We ran transition-state theory on optB88-vdW//r2SCAN+rVV10 on the reaction CHO2* + H2O → HCOOH + OH* at a full inhibitor layer of HCOOH (bound by HCOOH → CHO2* + ½ H2; 7.6 per nm²) on bare Ru(0001) (1.57 nm² cell, gas at 10 Pa) (remark: r2SCAN+rVV10 missed its lab check on layers' densities and losses) and found that its Arrhenius activation energy of the surface reaction starting from the adsorbed state at 250 °C is 1.76 eV, its common logarithm of the forward reaction rate coefficient (per second, from the adsorbed state) at 250 °C is -3.9 and its log10 of the reaction probability per impingement at T = 250 °C is -14.2.
When lithium–aluminum divacancy in lithium aluminide (No. 227) is calculated with r²SCAN (remark: this method missed its lab check on diffusion in compounds; its lowest form is 2 × Li vacancy plus Li on Al's site; a lower path may exist), the E_m is 1.33 eV, the migration barrier relative to the lowest metastable state along the path is 1.08 eV and the E_TS with the unreconstructed defect as the energy zero is 0.93 eV.
When the reaction Ru(EtCp)2 → C14H17Ru* + H* (by C-H scission; Ru(EtCp)2 = bis(ethylcyclopentadienyl)ruthenium) at a full inhibitor layer of butanal (bound by butanal → C4H7O* + ½ H2; 5.9 per nm²) on bare (110) face of molybdenum (simulation cell cross-section 1.54 nm²) is calculated with r2SCAN+rVV10 (remark: the inhibitors move aside, over an unknown barrier), the Bader charge of the reacting Mo atom at the transition state is 0.28 e, the Bader charge of the reacting C atom at the transition state is -0.23 e and the Bader charge of the reacting H atom at the transition state is -0.19 e.
We ran HSE06 ΔSCF on r2SCAN geometries on a Ga atom (neighbours O at 1.82, 1.82 and 1.88 Å; H at 1.64 Å; nearest metal Zn at 2.80 Å; 1.64 Å from the defect) at an O vacancy holding two H (charge 0; as two H on metals; the missing O was bonded to 2 Ga and 1 Zn; nearest metals Ga at 1.8 Å, Zn at 2.0 Å, Zn at 2.5 Å, Zn at 2.6 Å and Zn at 3.5 Å) in gallium zinc oxide (amorphous, 1 Ga per 2 Zn) (remark: not checked against measurements; a learned potential made the glass; includes a lasting rearrangement of the glass) and found that its Ga 2p XPS binding energy shift vs. the mean over Ga atoms in the defect-free film is -0.16 eV.
When a copper substitutional on nitrogen (Cu(N)) in niobium nitride (No. 187) is calculated with PBEsol on r2SCAN geometries (remark: not checked against measurements), the Cu impurity formation energy, referenced to bulk Cu and N2 is 8.16 eV.
When the aqueous cleavage of the Si-Si bond of SiF2-Si on an edge of a ten-atom cage cut from silicon and capped with H, as on a (100) face (a cluster model of silicon) by F⁻ (3 further explicit waters, etchant at 1 mol/L, associative path) is calculated with ωB97M-V/C-PCM//B3LYP-D4 (remark: this method missed its lab check; no saddle was found, so a constrained structure stands in for it; in ωB97M-V/SMD it lies below a neighboring minimum, so is no barrier from that side), the G_rel of the 1st TS (forming Si–F bond, 25 °C, zero at separated reactants) is 34.9 kJ mol⁻¹.
We ran PBEsol + non-self-consistent spin-orbit coupling on rescaled r2SCAN geometries on a freestanding (110) thin film (t = 1.79 nm) of tungsten (No. 229) ([1-1-1] transport, 8 ML slab, 300 K) (remark: not checked against measurements) and found that its ballistic conductance per unit width G/W is 23.1 G₀/nm, its specific ballistic conductance G_b/A is 1.00 ×10¹⁵ S/m², its bulk-normalized ballistic conductance per area is 1.15 and its relative conductivity σ/σ_bulk (constant-τ approximation, same τ for both) is 0.927.
When the gas-phase dissociation MoO(acac)2⁻ → Mo(acac)2⁻ (rearranged) + O (acac: acetylacetonato) is calculated with ωB97M-V//ωB97X-D3(BJ) (remark: not checked against measurements; a ground state's spin is unsure), the E_diss at 0 K is 5.82 eV.
When polar orthorhombic (Pca21) Hf0.5Zr0.5O2 with Cd on 6.25% of the cation sites and compensating vacancies on 3.12% of the O sites (stress-free, one quasi-random Hf15Zr15Cd2O62 cell, single domain, axis 1 the long one and 3 along the polarization as counted from fluorite) is calculated with LDA (remark: not checked against measurements), the elastic tensor component C11 is 375 GPa, the elastic tensor component C22 is 368 GPa, the elastic tensor component C33 is 371 GPa, the elastic tensor component C23 is 134 GPa, the elastic tensor component C13 is 134 GPa and the elastic tensor component C12 is 160 GPa.
We ran HSE06 on a Si dangling bond (backed by two N and one O) with P in place of the Si near the interface of SiO2 on Si3N4 (at a depth of 0.7 Å in amorphous Si3N4 from interface 2) (remark: one site in one model; the glass itself may hold the carrier; the defect moves or rebonds away from this site; this method missed its lab check) and found that its ε(+2/+1) − E_VBM, a-Si3N4 is 0.02 eV.
We ran rev-vdW-DF2//r2SCAN+rVV10 on the reaction GeH3* + H* → GeH2* + H2(g) (elimination from an adsorbed fragment; the group's H leaves with the other site's H) at the two atoms of one dimer (Ge-GeH3 and Ge-H) on Ge(001)-(2×1):H surface, apart from the reacting sites (periodic surface cell, 2.56 nm²) (remark: not checked against measurements; a lower path may exist; may be too high, as the path was followed without spin; the path's product lies well above the lowest) and found that its reverse reaction barrier relative to the adsorbed product state is 0.36 eV.
When one lithium atom on free-standing graphene with a single carbon vacancy whose 3 rim atoms are replaced by nitrogen is calculated with RPBE on r2SCAN+rVV10 geometries (remark: not checked against measurements; leaving the opening costs more), the activation energy for penetration of the sheet from the site where it lands is 1.31 eV.
We ran RPBE ΔSCF on r2SCAN+rVV10 geometries on an O atom (bonded to H and C; donating an H bond to O) of intact adsorbed acetylacetone (enol) on bare Co(0001) (coverage 1.19 per nm²) (remark: its lab check passed, but had no case like this) and found that its O 1s core-level binding energy (CLBE, Fermi-level reference, aligned to one measured peak) is 532.26 eV.
When an oxygen–oxygen defect pair (O(i)–O(i)) in β-gallium oxide (charge -1, spin 1/2, about Ci symmetry, nucleus: Ga with 6 O at 1.92 to 2.08 Å, 4.4 Å from the atom with the most spin, mean of 2 alike) is calculated with PBEsol on HSE06 geometries (remark: this charge is never the stable one), the nuclear quadrupole coupling constant (NQCC) of gallium-69 is 10.5 MHz and the net unpaired spin inside the atomic Voronoi polyhedron is 0.002 electrons.
When the ligand transfer F* + HI → I* + HF, which hands I to a top In atom (originally bonded to 3 O and 3 F) on fluorinated (111) surface of cubic bixbyite In2O3, 3.4 F atoms/nm² (1.78 nm^2 surface supercell) is calculated with r2SCAN+rVV10, the bond length of the newly formed I–In bond in the product state is 2.95 Å.
We ran B2GP-PLYP-D3(BJ)//ωB97X-D3(BJ) on gaseous RuI2(CO)3 (name: tricarbonyldiiodoruthenium) (remark: not checked against measurements; includes a large, rough spin-orbit shift) and found that its vertical IP is 8.23 eV.